When cubic Cs2AgRhF6 (Fm-3m) is calculated with PBEsol, the cell volume per atom is 17 Å^3/atom.

When Au2CuVTe4 (P-42m) is calculated with r2SCAN (remark: doubtful: two programs disagree under PBEsol), the cell volume per atom is 29 Å^3/atom.